DFT results

Compound; Space group; Functional; Result
TiNb₂Br₆; No. 1; r2SCAN+rVV10; V/N 25.4 A^3/atom
Bi₂OS₂; No. 129; optB86b-vdW; magnetic moment per atom 0.00 μB per atom
FeCoNi; Imm2; r²SCAN; V/N 11.0 A^3/atom
Sr₂CoMnO₅; No. 46; r2SCAN+U; V/N 13.2 A^3/atom